Calculated properties

crystal & space group & case & functional & remark & result & experimental value \\
\hline
lithium iodide & - & slab model of the (110) surface, thickness ≈ 11 Å & DFT-PBE & - & lattice constant a 4.256 Å; unit cell dimension b 6.019 Å; nearest-neighbor distance averaged over all atoms 2.862 Å; vertical height h between the lowest and highest atoms 8.657 Å & - \\
MgZn2Cd3O6 & Cm, #8 & - & DFT-HSE06 & doubtful: it includes the strain energy of another functional's geometry & formation energy referenced to the Cm phases of MgZn5O6 and MgCd5O6 17.09 meV atom⁻¹ & - \\
SrHfNi2Sb2 & R3m, #160 & neutral antimony on the hafnium site, periodic cell with 24 atoms & DFT-PBE & - & density of states within about 0.4 eV of the Fermi energy 0.283 states/eV per atom & - \\
NiMg & Pm-3m & Au substituting for Ni, 1 in 16 & DFT-PBEsol & - & substitutional energy -0.83 eV & - \\
Zn5S2SeTe2 & Imm2, #44 & - & Stillinger-Weber (force field) & - & compression modulus 83 GPa & - \\
PtNiSi2 & Pm, #6 & neutral nickel-site vacancy (site 2 of 3), 24-atom simulation cell, with respect to the elemental phases & DFT-PBEsol & - & defect formation enthalpy ΔHf 1.81 eV & - \\
LiO4I & I41/a, #88 & isolated sheet, thickness of 2 layers & PBE0@PBE & - & ionization energy 10.05 eV & - \\
NbWS4 & P1, #1 & - & optB88-vdW & doubtful & density of states within about 0.4 eV of the Fermi energy 0.427 states/eV per atom & - \\
β-lithium orthoarsenate & - & chlorine substituting for oxygen (site 3 of 3), 1-in-16 replacement & DFT-r2SCAN & - & substitutional energy 3.53 eV & - \\
InGaSb2 & P3m1, #156 & - & PET-MAD-S 1.6+D3(BJ) (machine-learned potential) & - & cell volume per atom 31.4 Å³/atom & - \\
diyttrium trisulfide & Pbcn, #60 & - & DFT-PBEsol & - & modulus of rigidity (Hill average) 25.28 GPa; Young's modulus E in the Hill approximation 68.23 GPa & - \\
indium(II) telluride & R3m, #160 & isolated sheet, 1-layer-thick film & PBE+D3(BJ) & - & ionization energy 5.47 eV & - \\
PtCu3 & C2/m, #12 & - & DFT-PBEsol & - & cell volume per atom 12.4 Å³/atom & - \\
dizirconium silicide & I4/mcm, #140 & - & DFT-PBEsol & - & lattice constant a 6.559 Å; unit-cell edge length c 5.266 Å & a = 6.609, c = 5.298 Å (C16) \\
InGaSe2 & Cm & sheet, 1 layer & GLLB-SC & - & average electron effective mass 0.19 m₀ & - \\
SnPS3 & R-3, #148 & - & r²SCAN+rVV10 & - & calculated maximum bandgap in the neighbourhood of the Fermi energy 1.681 eV; calculated E_LUMO − E_HOMO 1.681 eV & - \\